| formula | space group | case | method | remark | result |
|---|---|---|---|---|---|
| YNi3Si3 | I4/mmm | gold dopant on a nickel site (5-fold site), on 1 of 12 sublattice sites | r2SCAN+rVV10 | - | density of states within about 0.4 eV of the Fermi level 0.346 states/eV per atom |
| PtCo3Al4 | P4/mmm | - | r2SCAN | - | lattice constant a 2.802 Å; lattice constant c 12.26 Å; density 8.277 g/cm³; mean distance to the nearest neighbour 2.479 Å; mean distance from Co to its 8 nearest neighbours 2.451 Å |
| CuNiO2 | C2/m | (1 0 0) facet, 9.7 Å thin film | r2SCAN+rVV10 | doubtful | largest spin moment on one atom 1.554 μB |
| InGaAsSb | Cm | (0 1 0) facet, 4.3 Å thin film | HSE06 | - | calculated band gap 1.89 eV |
| Ba2HfSe4 | I4/mmm | - | PBEsol | - | bulk modulus 53 GPa |
| Y3NiZn2Al3 | P-62m | (10-10) surface, 12.0 Å film | r2SCAN | - | surface energy 1.37 J/m2 |
| Sr4BiTe2Br | I4/mmm | (1 0 0) facet, 6.6 Å thin film | PBEsol | - | electron affinity 2.62 eV |
| B2 VRu | - | sodium dopant on a vanadium site, on 1 of 16 sublattice sites | PBEsol | - | substitution energy 1.68 eV |
| BaAg2ZnF8 | P-1 | neutral fluorine interstitial, 36-atom supercell | optPBE-vdW | - | density of states within about 0.4 eV of the Fermi level 0.384 states/eV per atom |
| TiAuAl | F-43m | - | HSE06 | - | bulk modulus 134 GPa |
| Hf6Al2N | Fm-3m | - | r2SCAN | - | lattice constant a 8.740 Å; density 11.33 g/cm³; mean distance to the nearest neighbour 2.421 Å; shortest distance between two atoms 2.230 Å |
| PtPd3Se8 | C2/m | neutral palladium vacancy (site 1 of 2), 36-atom supercell | HSE06 | - | density of states within about 0.4 eV of the Fermi level 0.258 states/eV per atom |